{"compound": "amorphous SiO2 surface bearing 4.1 OH groups per nm²", "system": "reaction OH* + tBuCOOH → O2CtBu* + H2O (tBuCOOH = pivalic acid), supercell area 1.45 nm², p_gas = 10 Pa", "method": "transition-state theory on rev-vdW-DF2//r2SCAN+rVV10", "remark": "this method missed its lab check on sticking probabilities; one patch of a glass that a learned potential made; the saddle covers only part of the step; the slab has a lower form", "log10 of the net rate per site in s⁻¹, ignoring competing reactions (150 °C)": -2.3, "log10 of the net rate per site in s⁻¹, ignoring competing reactions (250 °C)": -2.2, "log10 of the net rate per site in s⁻¹, ignoring competing reactions (350 °C)": -2.2, "log10 of the net rate per site in s⁻¹, ignoring competing reactions (450 °C)": -2.1}